Crystal  Symmetry  System  Functional  Remark  Volume [Å³ per atom]
Ag4SbBi  F-43m  -  WC  -  20.5
Ti2CrPt  Ama2  -  MACE-MPA-0 (machine-learned potential)  not the ground state  15.1
rhombohedral V₄IrNi₃  R3̄m, rhombohedral  at 3 GPa  r2SCAN  doubtful  12.4
orthorhombic W₃CP  Cmcm, orthorhombic  -  SevenNet-l3i5 (machine-learned potential)  doubtful: it relaxed to a cell whose proportions differ from the given one's by over 8%  13.0